According to DFT-r2SCAN, triclinic W2CuGdO8 (space group P-1, #2) has a spin splitting between the valence band edges of 0.00 eV and an energy of the other spin channel's band edge above the conduction band minimum of 0.01 eV.
At the r2SCAN+U level, trigonal UMgTlCl6 (space group P-31c, #163) shows a ΔHf of -1.97 eV per atom.
According to r2SCAN+rVV10 shifted to the HSE06 gap, monoclinic PdMgRbCl6 (space group C2, #5) has a computed offset of the absorption onset above the band gap of 0.06 eV, a threshold energy for direct absorption of 10 per micrometer of 3.06 eV, a direct absorption coefficient at 589 nm of 0.12 per μm and a theoretical maximum power conversion efficiency of a 0.5 μm thick solar cell from direct absorption of 8.2 %.
At the DFT-r2SCAN level, tetragonal ordered Ga0.75Al0.25P (space group I-42m, #121) shows a B/G of 1.58, a longitudinal elastic wave velocity (vl) of 6.66 km s⁻¹, a sound velocity vT (shear mode) of 3.90 km s⁻¹, a Debye velocity of 4.33 km s⁻¹, a θ_Debye of 472 K and a minimum lattice thermal conductivity of 1.1 W/mK.